{"formula": "Bi3NbO9Ti", "sg": "P21", "case": "(001) facet", "xc": "r2SCAN+rVV10", "surface energy per unit area [J m⁻²]": 1.00}
{"formula": "S5Sb3Tl", "sg": "P21/c", "case": "(12-1) facet", "xc": "r2SCAN+rVV10", "surface energy per unit area [J m⁻²]": 0.30}
{"formula": "Mn5Ti4V3", "sg": "Amm2", "case": "(101) facet", "xc": "r²SCAN", "surface energy per unit area [J m⁻²]": 2.42}
{"formula": "Co4Ga3Ti", "sg": "I4/mmm", "case": "(001) facet", "xc": "r²SCAN", "surface energy per unit area [J m⁻²]": 2.31}
{"formula": "NiPZr2", "sg": "P21/m", "case": "(10-1) facet, without spin polarization", "xc": "r²SCAN", "surface energy per unit area [J m⁻²]": 1.70}
{"formula": "O8Sc2V3", "sg": "C2/m", "case": "(201) facet", "xc": "r²SCAN", "surface energy per unit area [J m⁻²]": 1.06}
{"formula": "Bi3Se6Y", "sg": "R-3", "case": "(10-10) facet", "xc": "r2SCAN+rVV10", "surface energy per unit area [J m⁻²]": 0.43}
{"formula": "CrLiMo2O8", "sg": "P-1", "case": "(10-1) facet", "xc": "r2SCAN+U", "surface energy per unit area [J m⁻²]": 0.48}
{"formula": "Sr2Au3In4", "sg": "P-62m", "case": "(11-21) surface", "xc": "r²SCAN", "surface energy per unit area [J m⁻²]": 0.79}
{"formula": "Al2Ga2Sr", "sg": "I4/mmm", "case": "(110) facet", "xc": "r²SCAN", "surface energy per unit area [J m⁻²]": 0.90}
{"formula": "PbTe4Y2", "sg": "P2/m", "case": "(111) facet", "xc": "r²SCAN", "surface energy per unit area [J m⁻²]": 0.29}
{"formula": "Sr3MgSi8", "sg": "R32", "case": "(11-23) surface", "xc": "r²SCAN", "surface energy per unit area [J m⁻²]": 0.77}
{"formula": "MgGe2O5", "sg": "Pbam", "case": "(201) surface", "xc": "r²SCAN", "surface energy per unit area [J m⁻²]": 1.25}
{"formula": "Mn3O6W", "sg": "R-3", "case": "(11-20) facet", "xc": "r²SCAN", "remark": "may be polar", "surface energy per unit area [J m⁻²]": 1.06}
{"formula": "Bi7O18Ta3", "sg": "C2/m", "case": "(010) facet", "xc": "r²SCAN", "surface energy per unit area [J m⁻²]": 0.74}
{"formula": "CrSi3V12", "sg": "Pmmm", "case": "(011) facet", "xc": "r²SCAN", "surface energy per unit area [J m⁻²]": 2.69}
{"formula": "AlOZr3", "sg": "Cmcm", "case": "(130) facet", "xc": "r²SCAN", "surface energy per unit area [J m⁻²]": 1.63}
{"formula": "PtSn3Sr", "sg": "I4mm", "case": "(112) facet", "xc": "r²SCAN", "surface energy per unit area [J m⁻²]": 0.61}
{"formula": "MgNi2Sc6", "sg": "Immm", "case": "(100) facet, without spin polarization", "xc": "r²SCAN", "surface energy per unit area [J m⁻²]": 1.23}
{"formula": "Bi2InS4", "sg": "R-3m", "case": "(0001) facet", "xc": "r2SCAN+rVV10", "surface energy per unit area [J m⁻²]": 0.15}
{"formula": "LaO6SbTi", "sg": "P312", "case": "(10-11) facet", "xc": "r²SCAN", "surface energy per unit area [J m⁻²]": 0.98}
{"formula": "TlMn2Cl6", "sg": "P-31m", "case": "(10-10) surface", "xc": "r2SCAN+U+rVV10", "remark": "perhaps lowered by a distortion", "surface energy per unit area [J m⁻²]": 0.35}
{"formula": "Ge3W5", "sg": "I4/mcm", "case": "(001) facet", "xc": "r²SCAN", "surface energy per unit area [J m⁻²]": 0.94}
{"formula": "B2 AgMg", "sg": "Pm-3m", "case": "(110) facet", "xc": "r²SCAN", "surface energy per unit area [J m⁻²]": 0.95}
{"formula": "Cu2InSr2", "sg": "Immm", "case": "(112) facet", "xc": "PBEsol", "surface energy per unit area [J m⁻²]": 0.69}
{"formula": "O12RuSm6", "sg": "R-3", "case": "(10-10) facet", "xc": "r²SCAN", "surface energy per unit area [J m⁻²]": 1.05}
{"formula": "NPtTi3", "sg": "R-3c", "case": "(11-23) facet", "xc": "r²SCAN", "surface energy per unit area [J m⁻²]": 2.42}
{"formula": "RuSbS", "sg": "P21/c", "case": "(100) surface", "xc": "r2SCAN+rVV10", "surface energy per unit area [J m⁻²]": 1.53}
{"formula": "BeBiY", "sg": "Cmcm", "case": "(010) facet", "xc": "r2SCAN+rVV10", "surface energy per unit area [J m⁻²]": 0.21}
{"formula": "In4PtY", "sg": "Cmcm", "case": "(112) facet", "xc": "r²SCAN", "surface energy per unit area [J m⁻²]": 0.75}
{"formula": "In5SnSb3Te", "sg": "C2221", "case": "(401) surface", "xc": "r2SCAN+rVV10", "surface energy per unit area [J m⁻²]": 0.57}
{"formula": "Pb3Sc5", "sg": "P63/mcm", "case": "(0001) facet", "xc": "r²SCAN", "surface energy per unit area [J m⁻²]": 0.99}